First-principles data

α-cristobalite SiO2(101) with 4.9 single silanols per nm², reaction Hf-O-H* + ZnEt2 → Hf-O-ZnEt* + C2H6 (next cycle's ligand exchange; following O-H* + HfCl4 → O-HfCl3* + HCl and then O-HfCl3* + H2O → O-HfCl2(OH)* + HCl and then O-HfCl2(OH)* + H2O → O-HfCl(OH)2* + HCl and then O-HfCl(OH)2* + H2O → O-Hf(OH)3* + HCl; the grafted Hf is bonded to one O and one OH of the surface), 1.63 nm² cell by r2SCAN+rVV10 -> length of the new Zn-O bond in the product 1.84 Å
hydroxylated monoclinic HfO₂(-111) with 2.3 terminal and 2.3 bridging OH/nm², reaction O-H* + ZnEt2 → O-ZnEt* + C2H6 (first ligand exchange), slab model with a 1.31 nm² lateral cell by r2SCAN+rVV10 -> length of the new Zn-O bond in the product 1.88 Å